First-principles data

| Compound | Symmetry | Case | Method | Remark | Result |
|---|---|---|---|---|---|
| Zn2SnO4 (P4122) with Mo on 6.25% of the Zn sites (1.5×10²¹ cm⁻³) | - | periodic array of neutral dopants, site beside 6 O, at the undoped r2SCAN lattice, no spin-orbit coupling | HSE06 on r²SCAN geometries | not checked against measurements | ε$_F$ − ε$_c$ for the undoped host with a jellium background at matched electron concentration 1.439 eV |
| interstitial H at the (110) twin boundary in monoclinic HfO2 | - | q = -1, areal solute density of 1 per 1.15 nm² | DD-PBE0 | not checked against measurements; no finite-size charge correction | E$_{seg}$ at the most stable site, relative to a bulk HfO$_2$ interstitial site (negative = bound) -0.33 eV |
| amorphous multicomponent oxide with In, Ga and Zn cations in a mole ratio of 2:1:3 | - | O atom (bonded to 3 In; 3.21 Å from the defect) at an O vacancy (charge 0; the missing O was bonded to 2 In and 2 Zn; nearest metals In at 1.6 Å, Zn at 1.8 Å, In at 2.3 Å, Zn at 2.5 Å and Zn at 3.4 Å) | r2SCAN meta-GGA | such values missed their lab check; a learned potential made the glass | ¹⁷O quadrupole coupling constant (C_Q) 4.66 MHz; asymmetry parameter of the nuclear quadrupole interaction 0.20 |
| aluminum antimonide (AlSb) | F$\bar{4}$3m | Cu_Al at the Al core of the 30° Shockley partial dislocation, Burgers vector 1/6⟨112⟩, line along ⟨110⟩, glide plane (111), core structure: glide set, with its core atoms paired along the line, one defect per 17.5 Å of line | HSE06 on r²SCAN geometries | not checked against measurements | (-1/-2) transition level above the bulk valence band maximum for the defect in bulk material 0.56 eV |
| ruthenium (Ru) | P6$_3$/mmc | brittle cleavage along a (0001) sheet of Al solutes occupying Ru lattice sites, Γ_Al = 5.26 nm⁻² (1 per 3 primitive 2D cells), cell charge q = 0, cleaved between atomic planes spaced by 2.13 Å | RPBE on rescaled r²SCAN geometries | not checked against measurements | W$_{sep}$(with Al) − W$_{sep}$(pure) per Al atom for rigid cleavage -0.99 eV; ideal cleavage strength (rigid separation, estimated at the opening where the r2SCAN stress peaks) 31.0 GPa; peak traction change Δσ$_{max}$/σ$_{max}$,0 relative to the pure crystal (estimated at the r²SCAN peak opening) -11.3 % |
| amorphous MgAl$_2$O$_4$ network | - | one triplet O2 molecule, guest in the most stable position of one cell, its centre 2.47 Å from the nearest atom of the empty glass, nearest guest–host pair O–Al at 2.32 Å | rev-vdW-DF2 on r²SCAN+rVV10 geometries | not checked against measurements; a learned potential made the glass; the search can miss sites where the gas takes an electron or reacts; the gas is partly an ion, which semilocal DFT favours | dissolution energy (referenced to the free gas, negative if favorable) 1.22 eV |
| amorphous multicomponent oxide with In, Ga and Zn cations in a mole ratio of 2:3:1 | - | O atom (bonded to 1 In and 2 Ga at 1.84 to 2.18 Å), defect-free quenched configuration #7 | LAK on r²SCAN geometries | such values missed their lab check; a learned potential made the glass | ¹⁷O quadrupole coupling constant (C_Q) 5.45 MHz |
| bare MgO(100) surface | - | ordered monolayer of the sulfonic acid C6H6O3S (R-SO3H → RSO3* + H*, R = phenyl, H* on a surface anion), areal density 4.55 nm⁻², 2-molecule supercell | BEEF-vdW on rev-vdW-DF2 geometries | this kind of calculation missed its lab check; such changes were mostly too negative | WF shift vs. uncoated substrate (flat-band vacuum-level step) 0.24 eV |
| hydroxylated α-Al2O3(0001), with 5.1 terminal OH and 5.1 bridging OH per nm² | - | reaction O-H* + SiH3(NiPr2) → O-SiH3* + HNiPr2 (first ligand exchange), 1.37 nm² cell | transition-state theory on HSE06-D3(BJ)//r²SCAN+rVV10 | r2SCAN+rVV10 missed its lab check on barriers | log10 k$_{ads}$→TS (k in s⁻¹) at 100 °C 3.6; log10 k$_{ads}$→TS (k in s⁻¹) at 200 °C 5.5; log10 k$_{ads}$→TS (k in s⁻¹) at 300 °C 6.8; log10 k$_{ads}$→TS (k in s⁻¹) at 400 °C 7.6 |
| dinickel silicide (Ni$_2$Si) | Pnma | freestanding nanowire (growth direction [100], diameter 0.47 nm), 8 atoms/cell, cell formula Ni$_5$Si$_3$ | r2SCAN meta-GGA | - | proportion of bulk bonds up to 2.78 Å long missing from the unrelaxed as-cut structure 47 %; fraction of atoms with CN < CN_bulk in the ideal bulk-truncated structure 100 % |
| free-standing ($\bar{1}$11) slab of monoclinic (P21/c) Hf$_{0.5}$Zr$_{0.5}$O$_2$ with 6 cation layers | - | Hf and Zr in alternate planes, with 2 H2O taken up on each face, doped with 1 Ge for Hf per 44 Å² cell, dopants in the second cation layer at the face with the higher vacuum level before doping | PBEsol on r²SCAN+rVV10 geometries | not checked against measurements; sensitive to the arrangement of H | doping-induced change in the vacuum-level step (face with the higher undoped vacuum level minus face with the lower) 0.01 eV |
| N$_2$H$_4$ on the fully Si–H terminated Si(110) surface | - | undissociated, 0.80 molecules/nm² | r²SCAN+rVV10 | - | min. nonbonded d(N···Si), N in adsorbate, Si in surface 3.25 Å; largest N-N bond length change, adsorbed minus free molecule -0.006 Å; largest N-H bond length change upon adsorption 0.002 Å |
| the reaction MoO2F2* → MoOF2* + O* on Mo(110) precovered with 14.3 Al per nm² | - | 1.12 nm² cell | optB88-vdW//rev-vdW-DF2 | the same calculation in rev-vdW-DF2 missed its lab check on clean surfaces' barriers; the clean surface was searched harder than the layer | transition-state destabilization relative to the clean surface, both energies referenced to the gas (positive = less stable) 0.81 eV |
| W2C | P-31m | Sb on W's site, rich limits set by the pure elements or spontaneous vacancies, ignoring other compounds | r2SCAN meta-GGA | not checked against measurements | heat of solution of bulk antimony at the W-rich limit 4.54 eV; heat of solution of bulk antimony at the C-rich limit 4.50 eV |
| amorphous multicomponent oxide with In, Ga and Zn cations in a mole ratio of 4:1:1 | - | O atom (bonded to 3 In and 1 Zn; 2.70 Å from the defect) at an O vacancy holding one H (charge +1; as H on metal; the missing O was bonded to 3 In; nearest metals In at 2.1 Å, In at 2.2 Å, In at 2.2 Å, In at 3.0 Å and In at 3.5 Å) | r2SCAN meta-GGA | such values missed their lab check; a learned potential made the glass | ¹⁷O quadrupole coupling constant (C_Q) -1.17 MHz; asymmetry parameter of the nuclear quadrupole interaction 0.59 |
| Cu | Fm-3m | Co-C pair (Co on Cu's site and interstitial C), 108-site supercell, 4.03 Å apart, sharing 1 host neighbour, C beside 6 Cu | r2SCAN meta-GGA | - | V$_{rel}$(pair) − ΣV_rel(isolated defects) -0.1 Å^3; greatest distance moved by a host atom 0.12 Å; QTAIM atomic charge q(Co) 0.19 e; minimum Co-Cu distance 2.48 Å; displacement of Co from the ideal lattice site 0.03 Å; QTAIM atomic charge q(C) -0.93 e |